DFT results

At the HSE06 ΔSCF on r²SCAN+rVV10 geometries level, a surface Ga atom (bonded to H and 3 O; 0.1 Å above the adsorbate-free surface's top heavy atom) beside reacted H2 (split into H (on Ga) and H (on O)) on pristine (010) facet of β-phase Ga2O3 (at a coverage of 0.73/nm²) (remark: its lab check passed, but had no case like this; the surface is metastable, as it has a lower form; other products may be lower) shows a Ga 2p3/2 core-level shift with respect to the substrate line of -0.85 eV.